Calculations on aqueous [Zr(CHO2)(OH)3(H2O)2] (distorted octahedral, singlet, ligand bound by 1 carboxyl O; ligand, in any protonation state: formate) with ωB97M-V/SMD//B3LYP-D4 with no outer waters yield a Wiberg bond order from Zr to the ligand's carboxyl O of 0.44, a lowest Wiberg bond order from Zr to hydroxide of 0.86, a highest Wiberg bond order from Zr to hydroxide of 0.90, a lowest Wiberg bond order from Zr to water of 0.27 and a highest Wiberg bond order from Zr to water of 0.31. Calculations on [Zr(C₂O₄)(OH)₃(H₂O)]- (solvent: water) (distorted octahedral, singlet, ligand bound by 2 carboxyl O; ligand, in any protonation state: oxalate) with ωB97M-V/SMD//B3LYP-D4 with no outer waters yield a Wiberg bond order from Zr to the ligand's carboxyl O of 0.41, a lowest Wiberg bond order from Zr to hydroxide of 0.84, a highest Wiberg bond order from Zr to hydroxide of 0.85 and a Wiberg bond order from Zr to water of 0.26.